Calculated properties

* monoclinic HfO$_{2}$ (P2$_{1}$/c, #14), complex of F on the O site and Lu on the Hf site, charge -1, spin 1/2, on the O site with 3 Hf at a mean 2.08 Å, about C1 symmetry, nucleus: Hf with 7 O at 2.05 to 2.24 Å, 3.38 Å from the atom with the most spin: HSE06 (remark: hardly checked against measurements for such a metal; the orbital term is left out, and may be large; the isotropic part lacks core polarization) isotropic hyperfine coupling constant of ¹⁷⁷Hf 19.0 MHz, axial part (A∥ − A$_{iso}$)/2 of the ¹⁷⁷Hf hyperfine tensor -0.96 MHz